First-principles data

## VCl₂I in Amm2, neutral I-on-Cl antisite (I_{Cl}) (site 2 of 3), 32 atoms per supercell
HISS results
net spin moment of the cell: 16 μB
largest spin moment on one atom: 1.889 μB

## Sr2H2BrI in P4mm, Te substituting for Br, 1 in 4
LDA results
net spin moment of the cell: 0.926 μB
largest spin moment on one atom: 0.260 μB

## CoNiCu₂ in P-6m2
LDA results
density of states within about 0.2 eV of the Fermi level: 1.026 states/eV per atom
mean Fermi velocity: 2.836 10⁵ m/s
spin polarisation near the Fermi level: -52.06 %
largest spin moment on one atom: 1.548 μB

## CsNa₂TaSe₃S in Cm
WC results
remark: doubtful: it includes the strain energy of another functional's geometry
energy of mixing from CsNa2TaS4 and CsNa2TaSe4 in the I-42m structure: -1.347 meV/atom

## Ta₄Pt in I4/m, (100)-oriented surface, film thickness 10.6 Å
r2SCAN results
mean distance to the nearest neighbour: 2.743 Å
distance between the film's outermost nuclei: 9.649 Å
shortest distance between two atoms: 2.685 Å

## Ti₃Fe₂Al in P4/mmm
vdW-DF-C09 results
density of states within about 0.4 eV of the Fermi level: 0.851 states/eV per atom

## CaRh₆Ge₃Sb in P-6m2, Sn dopant on a Ge site (Sn_{Ge}), site fraction 1/9
r2SCAN results
lattice constant a: 7.344 Å
lattice constant c: 3.857 Å
mean distance from the doped site to its 6 nearest neighbours: 2.634 Å
change in volume per atom: 1.428 %

## Fe₆PdNi₅ in Cmmm, (010)-oriented surface, film thickness 10.6 Å
PBEsol results
net magnetic moment: 1.6 μB/atom

## SrFeO₂Cl in C2/m, (110)-oriented surface, film thickness 10.8 Å
r2SCAN results
remark: not the ground state
net magnetic moment: 1.0 μB/atom

## V4Au2CN in P-3m1, B substituting for C, 1 in 4
r2SCAN+rVV10 results
substitution energy: 0.9 eV

## Zr₃TiO in Pm-3m, neutral missing O atom (v_{O}), 35 atoms per supercell
r2SCAN results
mean outward shift of the defect site's first shell of neighbours: -0.023 Å
largest shift of a host atom: 0.023 Å

## Ga₂AsBi in I-42d, (110)-oriented surface, film thickness 19.1 Å
HSE06 results
theoretical smallest direct gap: 0.662 eV

## CoGeTe in Pbca, neutral Co vacancy, 24-atom cell
r2SCAN+rVV10 results
remark: doubtful: the moment doesn't fit the electron count, so bands are partly filled on this k-mesh
net spin moment of the cell: 0.778 μB
largest spin moment on one atom: 0.147 μB

## AgAu7CuSn2 in Cm
SG4 results
remark: doubtful: it includes the strain energy of another functional's geometry
energy of mixing from Au8CuSn2 and Ag8CuSn2 in the C2/m structure: -8.094 meV/atom

## La6ZrO12 in R-3, neutral O vacancy (next to 1 Zr), 38-atom cell, from the pure elements
HSE06 results
remark: doubtful: it includes the strain energy of another functional's geometry
formation energy: -2.1 eV

## CaPS₃ in R-3, 2D form, 3-layer slab
SCAN+rVV10 results
electron affinity: 3.9 eV